Q: What does HISS give for interstitial hydrogen close to the interface of o-Hf0.5Zr0.5O2(100) with amorphous SiO2 (6.4 Å inside a-SiO2 from interface 1, coordinated by 1 O (q = +1) or 1 Si (q = -1)) (remark: one site in one model; its depth differs with its charge; the same calculation in HSE06 missed its lab check)?
A: The transition level above valence band of orthorhombic Hf0.5Zr0.5O2 (+1/-1) is 5.04 eV.